Simulation summary

r²SCAN+rVV10 predicts that a w-Zn<sub>0.67</sub>Mg<sub>0.33</sub>O(0001) capacitor (Mo(110) electrodes, shorted, V = 0) (d = 8 cation planes, chain-ordered alloy (zigzag chains of the minority cation), bcc Mo with in-plane lattice fixed to the film's, single domain) (remark: not checked against measurements; the electrode is strained by up to 5.3%; an interface reacted; carriers spilled into the film in r2SCAN+rVV10, so barriers and fields reflect a pinned band edge, not the interface) has an out-of-plane electric field in the film (negative when opposite to the polarization) of 3.4 MV/cm.

r2SCAN predicts that the (010) ZrSi<sub>2</sub> surface (space group Cmcm, orthorhombic) (C49 structure, axes c < a < b, 22.3 Å slab, with a stepped cut in a cell of 3.67 × 7.37 Å) has a work function Φ (the lower of its 2 distinct values) of 4.47 eV and a work function Φ (the higher of its 2 distinct values) of 4.86 eV.

LAK on r²SCAN geometries predicts that a Ga atom (bonded to 4 O at 1.84 to 1.88 Å) (the lower in coupling of 2 such) in amorphous In-Ga-Zn-O (In:Ga:Zn = 1:1:4) (quenched structure 6, no defects) (remark: such values missed their lab check; a learned potential made the glass) has a C_Q (e²qQ/h) of ⁷¹Ga of 9.9 MHz.

r2SCAN predicts that an O atom (bonded to 3 In; 1.73 Å from the defect) at interstitial H (charge +1; as a hydroxyl; nearest metals Ga at 2.4 Å, In at 2.6 Å, In at 2.7 Å, In at 2.9 Å and In at 3.1 Å) in amorphous In-Ga-O with In:Ga = 3:1 (remark: not checked against measurements; a learned potential made the glass; without the cell's charged background, about 0.2 eV higher per unit of positive charge; with the core hole its sign may differ) has an initial-state ΔBE(O 1s) vs. the O mean in the defect-free film of -0.01 eV and an initial-state chemical shift of the O 1s XPS binding energy from the same atom's defect-free value of 0.29 eV.

r²SCAN+rVV10//rev-vdW-DF2 gives the H<sub>2</sub>O<sub>2</sub>* → 2 OH* step on Rh(111) bearing an adlayer of 3.0 CH<sub>2</sub>CHCH<sub>2</sub>/nm² (surface cell area 1.01 nm²) (remark: not checked against measurements; the slab's lower magnetic state isn't used) a reaction energy for separately adsorbed reactants and products of -3.07 eV.

PBEsol ΔSCF on r²SCAN+rVV10 geometries gives a Hf atom (bonded to 4 Cl, and to 2 O of the surface) of intact adsorbed HfCl4 on clean wurtzite ZnO(10-10) (coverage 0.75 × 10¹⁴ cm⁻²) (remark: its lab check passed, but had no case like this; its calibration, in a metal, may not carry over; less sure, as electrons probably drifted into a level that the hole pulls down; less sure for a transition metal in a compound) a Hf 4f7/2 core-level binding energy (CLBE, from the surface's pre-adsorption vacuum level, aligned to one measured peak) of 22.24 eV.

r2SCAN predicts that an In atom (bonded to 5 O; 3.75 Å from the defect) at an O vacancy holding one H (charge +1; as H on metal; the missing O was bonded to 4 In; nearest metals In at 2.0 Å, In at 2.2 Å, In at 2.2 Å, In at 2.3 Å and Ga at 3.3 Å) in amorphous In-Ga-Zn-O (In:Ga:Zn = 3:2:1) (remark: not checked against measurements; a learned potential made the glass; without the cell's charged background, about 0.2 eV higher per unit of positive charge; with the core hole its sign may differ) has an initial-state ΔBE(In 1s) vs. the In mean in the defect-free film of -0.11 eV and an initial-state chemical shift of the In 1s XPS binding energy from the same atom's defect-free value of 0.14 eV.

r²SCAN + T-matrix and Boltzmann transport predicts that platinum substituting for gallium (Pt<sub>Ga</sub>) in wurtzite GaN (space group P6<sub>3</sub>mc, hexagonal) (charge state -1, 2 unpaired electrons, free-carrier scattering neglected, defect concentration 1 × 10²⁰ cm⁻³, directionally averaged) (remark: this method missed its lab check on dopants that give free carriers; the defect's scattering is probably a little low; leaves out scattering by the defect's spin or reorientation) has a κ<sub>lat</sub> at 300 K with the defect modeled as a pure force-constant perturbation of 78.9 W/mK.

PBEsol on HSE06 geometries gives mercury substituting for silicon (Hg<sub>Si</sub>) in α-quartz SiO<sub>2</sub> (charge state -1, total spin 1/2, approximate point group C2) a total spin population on the Hg atoms of 0.22 electrons, a total spin population on the O atoms of 0.76 electrons and a total spin population on the Si atoms of 0.01 electrons.

HSE06 gives the barium-titanium pair (Ba<sub>Hf</sub>–Ti<sub>Hf</sub>) in m-HfO<sub>2</sub> (charge -3, spin 1/2, about C1 symmetry, nucleus: Ba with 8 O at 2.39 to 3.37 Å, part of the defect, 3.64 Å from the atom with the most spin) a quadrupole coupling constant eQV_zz/h of ¹³⁷Ba of 99.8 MHz, an EFG asymmetry parameter η of 0.81 and a Voronoi spin population of the atom of 0.000 electrons.

HSE06-D3(BJ)//r²SCAN+rVV10 predicts that the ligand transfer F* + AlCl2(CH3) → Cl* + AlFCl(CH3), which hands Cl to a top Hf atom (originally bonded to 6 F) on (100) facet of HfF<sub>4</sub> (1.52 nm² surface cell) (remark: r2SCAN+rVV10 missed its lab check on barriers) has an activation barrier relative to the initial state of 0.09 eV, an apparent activation barrier relative to the separated reactants of -1.38 eV, a reverse barrier from the adsorbed products of 0.47 eV and an overall activation energy with desorption included, taken as the largest climb from any state to a later one of 1.83 eV.

r2SCAN predicts that interstitial boron (B<sub>i</sub>) in Mo<sub>3</sub>Al (space group Pm-3n, cubic) (lowest-energy site, B coordinated by 5 Mo and 2 Al) (remark: rough, from a coarse k-mesh) has a trace of the relaxation volume tensor of 10.6 Å³.

r²SCAN with HSE06 band edges gives interstitial ruthenium (Ru<sub>i</sub>) in MgAl<sub>2</sub>O<sub>4</sub> spinel (space group Fd-3m, cubic) (remark: a lower state may be missing; an unsure finite-size correction) a zero-phonon line (ZPL) for electron capture at q = +3 of 4.49 eV, a reorganization energy for electron capture by the q = +3 defect of 0.91 eV, an average phonon energy ⟨ħω⟩ for electron trapping at a defect of charge +3 of 87 meV, a classical nonradiative multiphonon (NMP) barrier for electron capture in charge state +3 of 3.50 eV and a luminescence band width at 300 K for capture of an electron by the defect with charge +3 of 0.69 eV.

r2SCAN predicts that a Ga atom (neighbours O at 1.81, 1.84, 1.88 and 1.89 Å; nearest metal Ga at 3.18 Å; 2.4 Å from the defect) at interstitial H (charge +1; as a hydroxyl; nearest metals Ga at 2.4 Å, Ga at 2.7 Å, In at 2.8 Å, In at 2.8 Å and In at 2.8 Å) in amorphous In-Ga-O with In:Ga = 1:1 (remark: such values missed their lab check; a learned potential made the glass) has a C_Q (e²qQ/h) of ⁷¹Ga of -15.4 MHz and an EFG asymmetry parameter η of 0.31.

PBEsol ΔSCF on r²SCAN+rVV10 geometries predicts that a C atom (in C2CoNO3; bonded to O and Co) of reacted Co(CO)3(NO) (split into C2CoNO3 (on Ir) and CO (on Ir)) on clean Ir(111) (coverage 0.98 × 10¹⁴ cm⁻²) (remark: not checked against measurements; other products may be lower) has a C 1s BE shift (adsorbate-free surface WF added, ref. C bound to O and Co in Co(CO)<sub>3</sub>(NO) gas) of -2.62 eV.

r2SCAN gives the recoil ejection of O from the surface of bare anatase TiO2(001) (kick along the outward normal to the O atom, which has 2 O-Ti bonds to the surface and lies 0.01 Å below the highest atom, 1.28 nm² cell at 0 K) a mean length of its O–Ti bonds with the surface prior to the kick of 1.96 angstrom, a net Bader charge of the kicked oxygen atom prior to recoil of -1.08 e and an average QTAIM charge of the Ti atoms directly bonded to it before the impulse of 2.22 e.

HSE06 predicts that As_In defect near the interface between HfO<sub>2</sub> and In-terminated InAs(001) (3.5 Å into the InAs from interface 2, the lower cation-terminated (001) face of InAs against HfO2, at a site bonded to 4 As) (remark: one site in one model) has a total spin magnetic moment (q = +2) of 0.00 μB, a shortest bond distance from the As atom, to a neighboring As, charge state +2 of 2.501 angstrom and a Q(As) from IAO analysis, charge state +2 of 0.11 e.

RPBE on rescaled r²SCAN geometries predicts that an additional C atom in a-Ta<sub>50</sub>N<sub>32</sub>O<sub>18</sub> (averaged over supercells, no ZPE correction) (remark: not checked against measurements; a most stable site has a host atom moved to another place, and a lower one may have been missed; a cell of the glass isn't fully settled; the settled glass's own saddles weren't calculated, which makes the barrier unsure; leaves out a cell with no converged saddle; for H in metallic glasses such barriers are mostly above the measured ones; a learned potential made the glass) has a diffusion activation energy E<sub>D</sub> of 3.40 eV.

r2SCAN gives the calcium-hydrogen pair (Ca<sub>Y</sub>–H<sub>i</sub>) in C-type Y<sub>2</sub>O<sub>3</sub> (charge 0, C1 symmetry, atom: the defect's H, with 1 O, 2 Y and 1 Ca as neighbours) a largest eigenvalue of the on-site force-constant matrix (all other atoms held fixed) of 41.0 eV/Å², an intermediate principal value of the onsite force-constant tensor Φ<sub>ii</sub> (all other atoms clamped) of 3.13 eV/Å², a minimum principal value of the onsite force-constant tensor Φ<sub>ii</sub> (all other atoms clamped) of 1.97 eV/Å² and a ΔZPE (H − D, harmonic approximation) of 88 meV.

r2SCAN gives the 4H polytype of SiC (P6₃mc) with oxygen substituted for 6.25% of its carbon atoms (3.0×10²¹ dopants per cm³) (periodic array of neutral dopants, site beside 4 Si (hexagonal), at the undoped r2SCAN lattice, third-lowest competing form, moved to the site beside 4 Si (quasi-cubic), site symmetry m) (remark: not checked against measurements) an energy relative to the preferred form with site symmetry m of 0.94 eV, an interatomic distance from O averaged over its first nearest neighbors (1NN) of 2.021 angstrom, a shortest O nearest-neighbor distance of 1.704 angstrom, a maximum nearest-neighbour distance of O of 2.500 angstrom and an O off-center displacement of 0.70 angstrom.

HISS gives missing O atom near the interface of an Al<sub>2</sub>O<sub>3</sub> film on In<sub>0.5</sub>Ga<sub>0.5</sub>As(110) (in amorphous Al<sub>2</sub>O<sub>3</sub>, 0.3 Å from interface 1, where Al<sub>2</sub>O<sub>3</sub> meets the top (110) surface of In<sub>0.5</sub>Ga<sub>0.5</sub>As) (remark: one site in one model; shallow levels aren't counted; includes a wider rearrangement of the stack; the carrier is trapped on other atoms nearby) an equilibrium charge state with E<sub>F</sub> = E<sub>VBM</sub> of In<sub>0.5</sub>Ga<sub>0.5</sub>As of 1 e and a stable charge state for the Fermi level at the In<sub>0.5</sub>Ga<sub>0.5</sub>As conduction band minimum of 0.00 e.

RPBE on r²SCAN geometries gives substitutional W on the Ru site at the [001](110) unstable stacking fault in RuAl (space group Pm-3m, cubic) (remark: not checked against measurements; the straight path's top, though a path that relaxes sideways is lower) a fault segregation energy on the r2SCAN ground-state site near the fault, not the most stable site in this method, negative means binding of -0.074 eV.

optB88-vdW//rev-vdW-DF2 gives the surface step SiH<sub>4</sub>* + F* → SiH<sub>3</sub>* + HF* on the Si/Ti-terminated (0001) face of Ti<sub>5</sub>Si<sub>3</sub> (remark: the same calculation in rev-vdW-DF2 missed its lab check; the program warned about an electronic state; a lower path, on which other bonds change too, may exist; a much lower path may exist) an E<sub>a</sub> relative to separately adsorbed reactants of 3.09 eV.

r2SCAN gives oxygen vacancy with incorporated fluorine near the interface between amorphous HfO<sub>2</sub> and the amorphous SiO<sub>2</sub> beneath it (0.8 angstroms inside the SiO<sub>2</sub> (amorphous) from interface 1) (remark: one site in one model; not checked against measurements) an E<sub>B</sub>, positive when bound, relative to interstitial F 4.8 Å deep in amorphous SiO<sub>2</sub>, E<sub>F</sub> at the centre of the amorphous HfO<sub>2</sub> gap of 2.37 eV and an E<sub>b</sub> (positive if bound) vs. interstitial F 4.8 Å into amorphous SiO<sub>2</sub>, E<sub>F</sub> at the conduction band minimum of amorphous HfO<sub>2</sub> of -2.07 eV.